Calculated properties

Formula	Space group	Method	Theoretical energy gap [eV]
MgCuP	#186	DFT (r2SCAN)	0.72